At the PET-MAD-S 1.6 (machine-learned potential) level, Mg₃ZnSeSTe₂ (Pmm2, no. 25) (1 + 1 superlattice) shows an isotropic shear modulus μ (Hill approximation) of 18.56 GPa, a VRH Young's modulus of 49.04 GPa, a largest normal-mode wavenumber at the simulation cell's Brillouin-zone center of 329.7 cm-1, a Poisson's ratio from the Hill-averaged bulk and shear moduli of 0.321, a longitudinal sound velocity vl (polycrystalline) of 4.317 km/s and a speed of sound (shear waves, polycrystal) of 2.216 km/s. At the PET-OMat-S (machine-learned potential) level, Mo₂Pd₃Au₃ (Pmmn, no. 59) (2 + 2 superlattice) shows a K0 of 183 GPa. According to GW (G0W0 from HSE06), WMoAsPBr₂ (P3m1, no. 156) (1 + 1 superlattice) has a calculated VBM–CBM gap of 0.7 eV. According to PBEsol, yttrium platinum borocarbide (I4/mmm, no. 139) has a V/N of 13 Å³/atom. At the PBEsol level, Cu2C2N2SeS (Pc) (2 + 2 superlattice) shows a ΔHf of 0.2 eV atom⁻¹. According to TPSS, cubic perovskite SrNbO₃ (Pm3̄m, no. 221) has a mean density of states in a window of roughly ±0.4 eV centred on EF of 0.242 states/eV per atom. According to MACE-MPA-0 (machine-learned potential), Ti4Ag (I4/mmm) has a c44 of 64.75 GPa, a largest normal-mode wavenumber at the simulation cell's Brillouin-zone center of 268.4 cm-1, a Poisson's ratio from the Hill-averaged bulk and shear moduli of 0.372, a longitudinal sound velocity vl (polycrystalline) of 5.416 km/s, a speed of sound (shear waves, polycrystal) of 2.445 km/s and a ΘD (elastic) of 317.0 K. According to HSE06, Rh₂PtTi₂Al₂ (R3m, no. 160) (1 + 1 superlattice) (remark: doubtful) has an electron band mass of 0.90 m_0. At the r2SCAN level, BaSrAu₂P₂ (Pmm2, no. 25) (2 + 2 superlattice) shows a mean density of states in a window of roughly ±0.4 eV centred on EF of 0.196 states/eV per atom. At the r2SCAN level, Zr₂ZnN (Cmcm, no. 63) shows a ΔHf of -1.2 eV atom⁻¹. As measured, InN (wurtzite, P63mc) has a formation enthalpy of -4.6 kcal/mol (298 K). At the RPA@r2SCAN level, B1 indium(III) nitride shows a ΔHf of 0.1 eV atom⁻¹. At the r2SCAN level, Sc₆In₂CN (P4/mmm, no. 123) (1 + 1 superlattice) shows a D_calc of 4.765 g/cm³, an average nearest-neighbour interatomic distance of 2.434 Å, a cell parameter a of 4.507 Å, a cell parameter along the c axis of 9.013 Å, an average distance from N to its 6 nearest neighbors of 2.249 Å and an average distance from C to its 6 nearest neighbors of 2.258 Å. At the mBEEF level, RbO (Cmce, no. 64) shows a V/N of 23 Å³/atom. At the r2SCAN level, SnGeSTe (R3m) shows a calculated VBM–CBM gap of 0.6 eV. At the r2SCAN level, Cs₃RbSn₄Bi₂Sb₂ (Pm, no. 6) (2 + 2 superlattice) shows a ΔHf of -0.4 eV atom⁻¹. At the PET-MAD-S 1.6 (machine-learned potential) level, Ta3Te (Pm-3n) shows an isotropic shear modulus μ (Hill approximation) of 89.68 GPa, a VRH Young's modulus of 230.3 GPa, a c11 of 344.5 GPa, a c12 of 94.17 GPa, a c44 of 71.56 GPa and a largest normal-mode wavenumber at the simulation cell's Brillouin-zone center of 221.8 cm-1.